DFT results

LaMn6Sn4Ge2 (10-11) surface (P6/mmm, hexagonal), 4.1 Å thin film; PBEsol; density of states within about 0.2 eV of the Fermi level: 0.824 states/eV per atom; spin polarisation near the Fermi level: -8.80 %; largest spin moment on one atom: 3.325 μB
Y3Fe4B4C3 (I4/mmm, tetragonal), boron-site fluorine (site 1 of 2), F doping level: 12.5%; PBEsol; density of states within about 0.4 eV of the Fermi level: 0.549 states/eV per atom; spin polarisation near the Fermi level: -34.64 %; net spin moment of the cell: 14.13 μB; largest spin moment on one atom: 2.125 μB
La2CuSn6 (010) surface (Amm2, orthorhombic), 8.9 Å thin film; r2SCAN+SOC; work function: 3.97 eV
ThRh2B2C (100) surface (I4/mmm, tetragonal), 5.8 Å thin film; HSE06 (remark: doubtful: it includes the strain energy of another functional's geometry); surface energy: 2.40 J/m2
TiCoAl (10-10) surface (P-62m, hexagonal), 8.0 Å thin film; PET-OMat-S (machine-learned potential); surface energy: 1.87 J/m2
Zr8Si (001) surface (I4/mmm, tetragonal), 4.2 Å thin film; r2SCAN; surface energy: 1.52 J/m2
SrAl2Te4 (I422), (100) surface, 16.4 Å film; PBEsol; electron affinity: 3.84 eV
Cs2AgCuO4 (Amm2, orthorhombic), neutral missing copper atom, calculated in a cell of 32 atoms; PBEsol; calculated widest gap near the Fermi level: 0.828 eV; calculated gap between filled and empty levels: 0.000 eV